Simulation summary

1. gaseous La(NH2)(OiPr)2, name: amidodiisopropoxolanthanum: ωB97X-D3(BJ) R_La–N 2.317 Å, central atom–ligand distance d(La–O) 2.192 Å, N-La-O bond angle 114 °, O-La-O bond angle 120 °